Calculated properties

hexagonal Ti (P6₃/mmc), S substituting for Ti at the unstable stacking fault for 1/3[-12-10] slip on (10-10)
functional: r2SCAN
remark: this method probably overstates the magnetism
distance from S to its nearest atom (on the site nearest the fault plane): 2.368 Å
distance from S to its nearest atom (far from the fault): 2.595 Å

cubic SiC (F-43m), substitutional S on the C site at the Si-core 90° Shockley partial, Burgers vector 1/6⟨112⟩, line along ⟨110⟩, glide plane (111), core structure: glide set, with the double-period reconstruction, one defect per 12.3 Å of line
functional: r2SCAN
distance from S to its nearest atom (in the bulk, charge +2): 2.18 Å
Löwdin charge of S (in the bulk, charge +2): 0.02 e